First-principles data

Crystal; Symmetry; Case; Functional; Remark; Result
jacutingaite (Pt₂HgSe₃); -; r2SCAN structure; r²SCAN + Boltzmann transport with a constant mean free path; "this method missed its lab check; the bands' parts of the mean Hall coefficient nearly cancel, so unequal scattering could change even its sign"; "ordinary Hall coefficient for B ∥ a and ωcτ ≪ 1 at 295 K (RH < 0 for electrons) -14.9 ×10⁻¹⁰ m³/C; low-field ordinary Hall coeff. (295 K, B ∥ c, n-type negative) -35.5 ×10⁻¹⁰ m³/C; orientation-averaged normal Hall coefficient at 295 K (low field, negative for n-type conduction) -21.7 ×10⁻¹⁰ m³/C"
InCa₂N; No. 63; r2SCAN structure, axes a < c < b; LAK + Boltzmann transport with a constant relaxation time; "the same calculation in r2SCAN missed its lab check on Hall coefficients for a constant mean free path; so anisotropic that a polycrystal's value can lie far from the mean; numerically unsure, as it hardly conducts in one direction"; "ordinary Hall coefficient for B ∥ a and ωcτ ≪ 1 at 295 K (RH < 0 for electrons) 5.72 ×10⁻¹⁰ m³/C; initial slope dρ_H/dB of the ordinary Hall resistivity for B ∥ b at 295 K (negative if electron-like) 4.87 ×10⁻¹⁰ m³/C; low-field ordinary Hall coeff. (295 K, B ∥ c, n-type negative) 2.38 ×10⁻¹⁰ m³/C; orientation-averaged normal Hall coefficient at 295 K (low field, negative for n-type conduction) 4.32 ×10⁻¹⁰ m³/C"
NiW₂P₃; No. 12; r2SCAN structure, axes b < c < a; LAK + Boltzmann transport with a constant relaxation time; the same calculation in r2SCAN missed its lab check on Hall coefficients for a constant mean free path; orientation-averaged normal Hall coefficient at 295 K (low field, negative for n-type conduction) 1.12 ×10⁻¹⁰ m³/C
trinickel phosphide (Ni₃P); No. 82; r2SCAN structure; HSE06 + Boltzmann transport with a constant mean free path; "the same calculation in r2SCAN missed its lab check; so anisotropic that a polycrystal's value can lie far from the mean"; "ordinary Hall coefficient for B ∥ a and ωcτ ≪ 1 at 295 K (RH < 0 for electrons) 0.085 ×10⁻¹⁰ m³/C; low-field ordinary Hall coeff. (295 K, B ∥ c, n-type negative) 0.562 ×10⁻¹⁰ m³/C; orientation-averaged normal Hall coefficient at 295 K (low field, negative for n-type conduction) 0.244 ×10⁻¹⁰ m³/C"